Within r²SCAN shifted to the HSE06 gap, CrTiVS₄ (Cm) is found to have a refractive index at 589 nm for light polarized along b of 2.09, a n (λ = 589 nm, E at 20° to c) of 3.53 and a RI at 589 nm (vibration direction 47° from a) of 4.70.
KNaTeF₆ (P312) was studied in r²SCAN shifted to the HSE06 gap, where its ordinary refractive index at 589 nm equals 1.56 and its real part of the refractive index for E ∥ c at 589 nm equals 1.54.
B₄TeO₈ (C2/c) was studied in r²SCAN shifted to the HSE06 gap, where its refractive index at 589 nm for light polarized along b equals 1.86, its n (λ = 589 nm, E at 12° to c) equals 1.95 and its RI at 589 nm (vibration direction 36° from a) equals 2.00.
Within r²SCAN+rVV10 shifted to the HSE06 gap, C₉H₇Br₂NO₂ (Cc) is found to have a refractive index at 589 nm for light polarized along b of 1.68, a RI at 589 nm (vibration direction 41° from a) of 1.87 and a n (λ = 589 nm, E at 38° to c) of 1.98.
RbKMnS₃ (P1̄) was studied in r²SCAN+rVV10 shifted to the HSE06 gap, where its refractive index for 589 nm light polarised at an angle of 28° to the b-axis equals 1.79, its RI at 589 nm (vibration direction 8° from a) equals 2.10 and its n (λ = 589 nm, E at 23° to c) equals 3.11.
Within r²SCAN+rVV10 shifted to the HSE06 gap, VO₃H (P2₁/m) is found to have a n (λ = 589 nm, E at 42° to c) of 2.12, a refractive index at 589 nm for light polarized along b of 2.26 and a RI at 589 nm (vibration direction 19° from a) of 2.39.
CsKSiTeS₂ (C2/m) was studied in r²SCAN+rVV10 shifted to the HSE06 gap, where its refractive index at 589 nm for light polarized along b equals 1.97, its refractive index at 589 nm normal to the bc plane equals 2.10 and its real part of the refractive index for E ∥ c at 589 nm equals 2.24.
Within r²SCAN shifted to the HSE06 gap, Nd₂NCl₂F (Ibam) is found to have a refractive index na at 589 nm of 2.09, a refractive index at 589 nm for light polarized along b of 2.12 and a real part of the refractive index for E ∥ c at 589 nm of 2.19.